DFT results

Compound; System; Method; Remark; Reaction energy from total electronic energies [eV]; ΔG_rxn (200 °C, each gas at 1 bar) [eV]; ΔG_rxn (300 °C, each gas at 1 bar) [eV]; ΔG_rxn (400 °C, each gas at 1 bar) [eV]
reaction Ti(N(CH3)2)2Cl2(g) + 3 SiH2I2(g) → TiSi2(s) + 2 CH3NCH2(g) + SiCl2(g) + H2(g) + 6 HI(g); -; optB88-vdW//rev-vdW-DF2; this method missed its lab check, putting depositions too far uphill; 8.51; 4.18; 3.41; 2.65
reaction 1/2 [ScI3]2(g) + 4 SiHCl3(g) → ScSi(s) + 3 SiCl3I(g) + 1/2 H2(g) + 3 HCl(g); -; r²SCAN+rVV10//rev-vdW-DF2; this method missed its lab check, putting depositions too far uphill; 4.05; 2.89; 2.66; 2.44
the reaction IrCp(CO)2(g) + 1/2 H2(g) → Ir(s) + CpH(g) + 2 CO(g); -; optB88-vdW//rev-vdW-DF2; this method missed its lab check, putting depositions too far uphill; 1.11; -0.01; -0.24; -0.46
reaction 2 Co(s) + B2H6(g) → 2 CoB(s) + 3 H2(g); -; RPBE//rev-vdW-DF2; not checked against measurements; -1.19; -2.50; -2.70; -2.91
the reaction Nb(CH3O)5(g) + 2 SiH2I2(g) → NbSi2(s) + 5 HCHO(g) + 5/2 H2(g) + 4 HI(g); -; rev-vdW-DF2; this method missed its lab check, putting depositions too far uphill; 9.80; 3.39; 2.30; 1.20
reaction 7 AlH3(N(CH3)3)(g) + 3 [CuI]3(g) → Cu9Al4(s) + 3 AlI3(g) + 7 N(CH3)3(g) + 21/2 H2(g); -; RPBE//rev-vdW-DF2; this method missed its lab check, putting depositions too far uphill; -8.95; -14.84; -15.97; -17.12
reaction 5 TaCl5(g) + 7/2 H2(g) + 6 NH3(g) → Ta5N6(s) + 25 HCl(g); -; r²SCAN+rVV10//rev-vdW-DF2; this method missed its lab check, putting depositions too far uphill; 11.67; 3.90; 2.65; 1.39
reaction Cu(hfac)2(g) + 16 O3(g) + 5 H2(g) → Cu(s) + 10 CO2(g) + 16 O2(g) + 12 HF(g); hfac: hexafluoroacetylacetonate; optB88-vdW//rev-vdW-DF2; this method missed its lab check, putting depositions too far uphill; -61.20; -72.15; -74.56; -76.94
net deposition reaction WF6 (g) + 3⁄2 SiH4 (g) -> W (s) + 3⁄2 SiF4 (g) + 3 H2 (g); -; rev-vdW-DF2; this method missed its lab check, putting depositions too far uphill; -4.97; -6.04; -6.25; -6.46
reaction Co(CH2CHCH2)(CO)3(g) + 3/8 (CH3)3CNH2(g) → Co(s) + 3/8 CH3C(CH2)NH2(g) + 13/8 CH2CCH2(g) + 3/2 CO2(g); -; RPBE//rev-vdW-DF2; this method missed its lab check, putting depositions too far uphill; 1.40; -0.16; -0.45; -0.74
the reaction Ru(tmm)(CO)3(g) + 6 AlH3(N(CH3)3)(g) → RuAl6(s) + 6 N(CH3)3(g) + 4/3 CH3CHCH2(g) + 3 CO(g) + 8 H2(g); tmm: trimethylenemethane; RPBE//rev-vdW-DF2; this method missed its lab check, putting depositions too far uphill; -2.05; -9.35; -10.78; -12.22
reaction Co(CO)3(NO)(g) + 4 SiH3Cl(g) → CoSi2(s) + 2 SiCl2(g) + 3 CO(g) + 6 H2(g) + NO(g); -; optB88-vdW//rev-vdW-DF2; this method missed its lab check, putting depositions too far uphill; 4.93; 0.31; -0.54; -1.40